First-principles data

Q: What does DD-r²SCAN give for N on O's site next to Sr on Hf's site in HfO2 (space group Pca21) (in its lowest form at each charge) (remark: not checked against measurements)?
A: The ε(0/−1) − E_v is 2.63 eV, the shift per unit pressure of the (0/-1) defect level measured from the valence band edge, E_T − E_V is -14 meV/GPa and the pressure dependence of the (0/-1) level depth below E_C, d(E_C − E_T)/dP is 26 meV/GPa.

Q: What does rev-vdW-DF2 give for the band of the Si-O stretch of O bonded to Hf and Si (mixed with the motion of the slab's own bonds; the lower in wavenumber of 2 such; one mode per cell) at the reacting site before the step O-H* + (O)2Hf(C5H5)(NMe2)* → (O)3Hf(C5H5)* + HNMe2 (earlier: HfCp(NMe2)3 binds at O-H and loses NMe2 as HNMe2, then the grafted group loses NMe2 as HNMe2 to another O-H) on SiO2 (amorphous, surface OH: 4.1 nm⁻²) (simulation cell of 1.5 nm²) (remark: one small patch, and a learned potential made the glass)?
A: The mean length of the bonds involved in the stretch is 1.625 Å.